First-principles data

* Sc10SnSiSe8 (space group P4/m, tetragonal): PBEsol DOS within ~0.4 eV of EF 0.475 states/eV per atom, energy of mixing ΔE_mix (reference states: Sc5SnSe4 and Sc5SiSe4, both in space group I4/m) 0.755 meV atom⁻¹
* HfCrAl6 (space group P4/mmm, tetragonal), neutral Cr-on-Hf antisite defect (CrHf), 32-atom cell: r2SCAN+rVV10 DOS within ~0.4 eV of EF 0.348 states/eV per atom, spin polarisation in the vicinity of the Fermi level -12.47 %, total spin magnetic moment of the cell 11.19 μ_B, largest local magnetic moment (spin contribution) 2.818 μ_B
* ordered Sr0.25Ca0.75O3 (space group C2, monoclinic): PBEsol energy of mixing ΔE_mix (reference states: SrO3 and CaO3, both in space group Aea2) 1.853 meV atom⁻¹, direction-averaged hole mass mh (harmonic mean) 2.083 m0
* tetragonal rutile VO2, P replacing O (P_O), 1 in 16: PBEsol+DMFT max. long-lived d moment (PM state) 1.273 μ_B, maximum equal-time d-shell moment 1.806 μ_B
* CrRh4, (110) film, about 13 Å thick ({210} on the underlying cubic axes), with Co for the outermost Rh: PBEsol magnetic moment per atom 0.49 μB per atom
* CuSbTe (space group Pnma, orthorhombic): PBEsol cell parameter a 12.81 angstrom, b-axis lattice constant 4.315 angstrom, lattice parameter c 6.009 angstrom, mass density 6.254 g/cm³, mean NN distance 2.532 angstrom, closest atom–atom distance 2.532 angstrom
* La4Sb3Bi (space group I4/mmm, tetragonal): r2SCAN calculated bandgap 0.00 eV
* VNbO4 (space group Cmm2), (010) surface, 10.0 Å film: PBEsol DOS within ~0.2 eV of EF 0.450 states/eV per atom, spin polarisation in the vicinity of the Fermi level 90.02 %, largest local magnetic moment (spin contribution) 1.383 μ_B